With GFN1-xTB (tight binding), we obtain for GeN4Si2 (space group I-42d) a calculated VBM–CBM gap of 3.5 eV.
With r2SCAN, we obtain for GeNiPt3Si3 (space group Pm) (ε_[001] = +3%, uniaxial) a calculated VBM–CBM gap of 0.0 eV.
Calculations on AlB2-type ScB2 (space group P6/mmm) (at 3 GPa) with r2SCAN yield a calculated VBM–CBM gap of 0.0 eV. Experiment gives ScB2 (P6/mmm) at ambient pressure a band gap of 0 eV (a metal, no gap).
Calculations on NiSi4Zr3 (space group Pm) (cell parameters taken from Ti3NiSi4) with PBE yield a calculated VBM–CBM gap of 0.0 eV.
With PBE0, we obtain for Al2LaO6Sc (space group P4/mmm) (pressurized to 15 GPa) a calculated VBM–CBM gap of 4.3 eV.
With HSE06@PBE, we obtain for ordered Ge1.5Si1.5N4 (space group Cc) ((001) in-plane biaxial strain of +1%) a calculated VBM–CBM gap of 4.6 eV.
With WC, we obtain for RuCo4Si10 (space group C2/m) a calculated VBM–CBM gap of 0.0 eV.
Calculations on Ge3Si2Sn (space group I-4m2) ((001) in-plane biaxial strain of +0.75%) with PBE0 yield a calculated VBM–CBM gap of 1.4 eV.
Calculations on In3AsSb2 (space group I4/mmm) (-1.5% biaxial strain in the (001) plane) with PBE yield a calculated VBM–CBM gap of 0.0 eV.
Calculations on Na6AsPO8 (space group P23) (at 7.5 GPa) with RPBE yield a calculated VBM–CBM gap of 4.3 eV.
Calculations on HgNPSi (space group P3m1) (ε_[11-20] = +0.75%, uniaxial) with HSE06+D3(BJ) yield a calculated VBM–CBM gap of 0.9 eV.
Calculations on bismuth oxyselenide (space group I4/mmm) ((001) in-plane biaxial strain of +1.6%) with GLLB-SC yield a calculated VBM–CBM gap of 1.4 eV.